DFT results

Task: estimate the r²SCAN result for KBiTe2 [R-3m].
Answer: density 5.61 g/cm³, energy above competing phases -55 meV/atom and cohesive energy 2.65 eV/atom

Q: What does r²SCAN give for monoclinic N3Sc2Y [C2/m]?
A: The density is 4.90 g/cm³, the energy above competing phases is 57 meV/atom and the cohesive energy is 6.47 eV/atom.

Q: What does r2SCAN+rVV10 give for monoclinic Ca3Li2P4Zn2 [C2/m]?
A: The density is 2.99 g/cm³, the energy above competing phases is 62 meV/atom and the cohesive energy is 3.47 eV/atom.

Task: estimate the r²SCAN result for rhombohedral Ag3NO3Se [R3c].
Answer: density 6.46 g/cm³, energy above competing phases 327 meV/atom and cohesive energy 3.15 eV/atom